DFT results

compound & symmetry & system & method & remark & result \\
\hline
InBi & P4/nmm & P substituting for Bi, 25% P & DFT-PBEsol & - & density of states N(E) averaged over approximately E_F ± 0.4 eV 0.386 states/eV per atom \\
YZrZn & Cmcm, #63 & Sc_{Zr}, 1 of 12 replaced & DFT-PBEsol & - & substitutional energy -0.2 eV \\
ScZr9In2 & P4/mmm, #123 & Sn_{In}, 1 of 4 replaced & r²SCAN+rVV10 & - & density of states N(E) averaged over approximately E_F ± 0.4 eV 1.063 states/eV per atom \\
Ti6SiC2 & P-6 & - & WC & doubtful: it includes the strain energy of another functional's geometry & E_f -0.6 eV per atom \\
Al2SnTe & I-42d & - & DD-PBE0 & - & calculated E_g 1.4 eV \\
(11-20) BaHfAs2 surface & R-3m, #166 & 6.0 Å slab & r²SCAN+SOC & - & work function 3.4 eV \\
(001) orthorhombic yttrium nickelate perovskite surface & - & 7.7 Å slab & DFT (LDA) & doubtful: it includes the strain energy of another functional's geometry & surface energy per unit area 1.8 J m⁻² \\
Co3Zn & P4/mmm, #123 & - & PBEsol+SOC & - & magnetization M 1.1 Bohr magnetons per atom \\